DFT results

r²SCAN + Boltzmann transport with a constant mean free path predicts that Nb₅Ga₃ intermetallic in I4/mcm (at the r2SCAN equilibrium geometry) (remark: not checked against measurements) has a three-axis-averaged transverse orbital Δρ/ρ(0) at Bℓ = 100 T nm (ℓ the mean free path) of 3.7 %, a three-axis-averaged transverse orbital Δρ/ρ(0) at Bℓ = 1000 T nm (ℓ the mean free path) of 71 %, a longitudinal Lorentz-force magnetoresistance Δρ/ρ0 (three-axis mean, B × mean free path = 100 T nm) of 2.0 % and a longitudinal Lorentz-force magnetoresistance Δρ/ρ0 (three-axis mean, B × mean free path = 1000 T nm) of 24 %.

PBEsol + Boltzmann transport with a constant mean free path predicts that RbCu4S3 in P4/mmm (r2SCAN structure) (remark: not checked against measurements) has a three-axis-averaged transverse orbital Δρ/ρ(0) at Bℓ = 100 T nm (ℓ the mean free path) of 0.77 %, a three-axis-averaged transverse orbital Δρ/ρ(0) at Bℓ = 1000 T nm (ℓ the mean free path) of 29 %, a longitudinal Lorentz-force magnetoresistance Δρ/ρ0 (three-axis mean, B × mean free path = 100 T nm) of 0.20 % and a longitudinal Lorentz-force magnetoresistance Δρ/ρ0 (three-axis mean, B × mean free path = 1000 T nm) of 3.2 %.

r²SCAN + spin-orbit coupling + Boltzmann transport with a constant mean free path predicts that Li₂AgSn intermetallic in Fm3̄m (at the r2SCAN equilibrium geometry) (remark: not checked against measurements; the lattice has imaginary phonons at 295 K in one or more functionals) has a three-axis-averaged transverse orbital Δρ/ρ(0) at Bℓ = 100 T nm (ℓ the mean free path) of 0.56 %, a three-axis-averaged transverse orbital Δρ/ρ(0) at Bℓ = 1000 T nm (ℓ the mean free path) of 28 %, a longitudinal Lorentz-force magnetoresistance Δρ/ρ0 (three-axis mean, B × mean free path = 100 T nm) of 0.26 % and a longitudinal Lorentz-force magnetoresistance Δρ/ρ0 (three-axis mean, B × mean free path = 1000 T nm) of 12 %.

PBEsol + Boltzmann transport with a constant mean free path predicts that LuAu₃Al₇ intermetallic in R3̄c (at the r2SCAN equilibrium geometry) (remark: not checked against measurements) has a three-axis-averaged transverse orbital Δρ/ρ(0) at Bℓ = 100 T nm (ℓ the mean free path) of 2.3 %, a three-axis-averaged transverse orbital Δρ/ρ(0) at Bℓ = 1000 T nm (ℓ the mean free path) of 53 %, a longitudinal Lorentz-force magnetoresistance Δρ/ρ0 (three-axis mean, B × mean free path = 100 T nm) of 1.6 % and a longitudinal Lorentz-force magnetoresistance Δρ/ρ0 (three-axis mean, B × mean free path = 1000 T nm) of 33 %.

HSE06 + Boltzmann transport with a constant mean free path gives LaZn5 in P6/mmm (r2SCAN structure) (remark: not checked against measurements) a three-axis-averaged transverse orbital Δρ/ρ(0) at Bℓ = 100 T nm (ℓ the mean free path) of 1.8 %, a three-axis-averaged transverse orbital Δρ/ρ(0) at Bℓ = 1000 T nm (ℓ the mean free path) of 40 %, a longitudinal Lorentz-force magnetoresistance Δρ/ρ0 (three-axis mean, B × mean free path = 100 T nm) of 0.75 % and a longitudinal Lorentz-force magnetoresistance Δρ/ρ0 (three-axis mean, B × mean free path = 1000 T nm) of 15 %.

r²SCAN + Boltzmann transport with a constant mean free path predicts that Os₂Al₃ intermetallic in I4/mmm (at the r2SCAN equilibrium geometry) (remark: not checked against measurements) has a three-axis-averaged transverse orbital Δρ/ρ(0) at Bℓ = 100 T nm (ℓ the mean free path) of 0.46 %, a three-axis-averaged transverse orbital Δρ/ρ(0) at Bℓ = 1000 T nm (ℓ the mean free path) of 22 %, a longitudinal Lorentz-force magnetoresistance Δρ/ρ0 (three-axis mean, B × mean free path = 100 T nm) of 0.12 % and a longitudinal Lorentz-force magnetoresistance Δρ/ρ0 (three-axis mean, B × mean free path = 1000 T nm) of 7.0 %.

HSE06 + Boltzmann transport with a constant mean free path gives RbHg2 in Imma (r2SCAN structure, axes a < b < c) (remark: not checked against measurements) a three-axis-averaged transverse orbital Δρ/ρ(0) at Bℓ = 100 T nm (ℓ the mean free path) of 2.1 %, a three-axis-averaged transverse orbital Δρ/ρ(0) at Bℓ = 1000 T nm (ℓ the mean free path) of 52 %, a longitudinal Lorentz-force magnetoresistance Δρ/ρ0 (three-axis mean, B × mean free path = 100 T nm) of 1.9 % and a longitudinal Lorentz-force magnetoresistance Δρ/ρ0 (three-axis mean, B × mean free path = 1000 T nm) of 32 %.

r²SCAN + spin-orbit coupling + Boltzmann transport with a constant mean free path predicts that LaPd₂Ge₂ (lanthanum palladium germanide) in I4/mmm (at the r2SCAN equilibrium geometry) (remark: not checked against measurements) has a three-axis-averaged transverse orbital Δρ/ρ(0) at Bℓ = 100 T nm (ℓ the mean free path) of 0.64 %, a three-axis-averaged transverse orbital Δρ/ρ(0) at Bℓ = 1000 T nm (ℓ the mean free path) of 20 %, a longitudinal Lorentz-force magnetoresistance Δρ/ρ0 (three-axis mean, B × mean free path = 100 T nm) of 0.20 % and a longitudinal Lorentz-force magnetoresistance Δρ/ρ0 (three-axis mean, B × mean free path = 1000 T nm) of 7.6 %.

r²SCAN + Boltzmann transport with a constant mean free path predicts that Na₂Tl intermetallic in C222₁ (r2SCAN-optimized geometry with lattice parameters a < c < b) (remark: not checked against measurements; its Fermi surface is small, so slight doping could change this greatly) has a three-axis-averaged transverse orbital Δρ/ρ(0) at Bℓ = 100 T nm (ℓ the mean free path) of 4.9 %, a three-axis-averaged transverse orbital Δρ/ρ(0) at Bℓ = 1000 T nm (ℓ the mean free path) of 170 %, a longitudinal Lorentz-force magnetoresistance Δρ/ρ0 (three-axis mean, B × mean free path = 100 T nm) of 1.7 % and a longitudinal Lorentz-force magnetoresistance Δρ/ρ0 (three-axis mean, B × mean free path = 1000 T nm) of 18 %.

r²SCAN + spin-orbit coupling + Boltzmann transport with a constant mean free path gives molybdenum borosilicide T2 phase (at the r2SCAN equilibrium geometry) (remark: not checked against measurements) a three-axis-averaged transverse orbital Δρ/ρ(0) at Bℓ = 100 T nm (ℓ the mean free path) of 3.9 %, a three-axis-averaged transverse orbital Δρ/ρ(0) at Bℓ = 1000 T nm (ℓ the mean free path) of 58 %, a longitudinal Lorentz-force magnetoresistance Δρ/ρ0 (three-axis mean, B × mean free path = 100 T nm) of 2.0 % and a longitudinal Lorentz-force magnetoresistance Δρ/ρ0 (three-axis mean, B × mean free path = 1000 T nm) of 23 %.

HSE06 + Boltzmann transport with a constant mean free path gives L12 zirconium trialuminide in Pm3̄m (at the r2SCAN equilibrium geometry) (remark: not checked against measurements) a three-axis-averaged transverse orbital Δρ/ρ(0) at Bℓ = 100 T nm (ℓ the mean free path) of 1.1 %, a three-axis-averaged transverse orbital Δρ/ρ(0) at Bℓ = 1000 T nm (ℓ the mean free path) of 32 %, a longitudinal Lorentz-force magnetoresistance Δρ/ρ0 (three-axis mean, B × mean free path = 100 T nm) of 0.58 % and a longitudinal Lorentz-force magnetoresistance Δρ/ρ0 (three-axis mean, B × mean free path = 1000 T nm) of 11 %.

LAK + Boltzmann transport with a constant mean free path predicts that CaCdSn intermetallic in P6̄2m (at the r2SCAN equilibrium geometry) (remark: not checked against measurements; its Fermi surface is small, so slight doping could change this greatly) has a three-axis-averaged transverse orbital Δρ/ρ(0) at Bℓ = 100 T nm (ℓ the mean free path) of 5.3 %, a three-axis-averaged transverse orbital Δρ/ρ(0) at Bℓ = 1000 T nm (ℓ the mean free path) of 170 %, a longitudinal Lorentz-force magnetoresistance Δρ/ρ0 (three-axis mean, B × mean free path = 100 T nm) of 1.3 % and a longitudinal Lorentz-force magnetoresistance Δρ/ρ0 (three-axis mean, B × mean free path = 1000 T nm) of 19 %.

r²SCAN + spin-orbit coupling + Boltzmann transport with a constant mean free path predicts that ScSn₂ intermetallic in I4₁/amd (at the r2SCAN equilibrium geometry) (remark: not checked against measurements) has a three-axis-averaged transverse orbital Δρ/ρ(0) at Bℓ = 100 T nm (ℓ the mean free path) of 3.7 %, a three-axis-averaged transverse orbital Δρ/ρ(0) at Bℓ = 1000 T nm (ℓ the mean free path) of 86 %, a longitudinal Lorentz-force magnetoresistance Δρ/ρ0 (three-axis mean, B × mean free path = 100 T nm) of 1.5 % and a longitudinal Lorentz-force magnetoresistance Δρ/ρ0 (three-axis mean, B × mean free path = 1000 T nm) of 23 %.

LAK + Boltzmann transport with a constant mean free path gives CuAl2-type AgIn₂ (at the r2SCAN equilibrium geometry) (remark: not checked against measurements) a three-axis-averaged transverse orbital Δρ/ρ(0) at Bℓ = 100 T nm (ℓ the mean free path) of 3.5 %, a three-axis-averaged transverse orbital Δρ/ρ(0) at Bℓ = 1000 T nm (ℓ the mean free path) of 74 %, a longitudinal Lorentz-force magnetoresistance Δρ/ρ0 (three-axis mean, B × mean free path = 100 T nm) of 2.0 % and a longitudinal Lorentz-force magnetoresistance Δρ/ρ0 (three-axis mean, B × mean free path = 1000 T nm) of 33 %.

HSE06 + Boltzmann transport with a constant mean free path gives YNiGe₂ (yttrium nickel germanide) in Cmcm (r2SCAN-optimized geometry with lattice parameters a < c < b) (remark: not checked against measurements) a three-axis-averaged transverse orbital Δρ/ρ(0) at Bℓ = 100 T nm (ℓ the mean free path) of 2.1 %, a three-axis-averaged transverse orbital Δρ/ρ(0) at Bℓ = 1000 T nm (ℓ the mean free path) of 47 %, a longitudinal Lorentz-force magnetoresistance Δρ/ρ0 (three-axis mean, B × mean free path = 100 T nm) of 0.91 % and a longitudinal Lorentz-force magnetoresistance Δρ/ρ0 (three-axis mean, B × mean free path = 1000 T nm) of 17 %.

PBEsol + Boltzmann transport with a constant mean free path predicts that delta-YH2 in Fm-3m (r2SCAN structure) (remark: not checked against measurements) has a three-axis-averaged transverse orbital Δρ/ρ(0) at Bℓ = 100 T nm (ℓ the mean free path) of 0.063 %, a three-axis-averaged transverse orbital Δρ/ρ(0) at Bℓ = 1000 T nm (ℓ the mean free path) of 5.4 %, a longitudinal Lorentz-force magnetoresistance Δρ/ρ0 (three-axis mean, B × mean free path = 100 T nm) of 0.057 % and a longitudinal Lorentz-force magnetoresistance Δρ/ρ0 (three-axis mean, B × mean free path = 1000 T nm) of 4.7 %.